Calculated properties

With SevenNet-l3i5 (machine-learned potential), we obtain for W2MoO9 in Cmmm (remark: doubtful: the cell and its end members may not have kept one structure) an excess enthalpy over a mechanical mixture of P6/mmm WO3 and P6/mmm MoO3 of 1.717 meV atom⁻¹.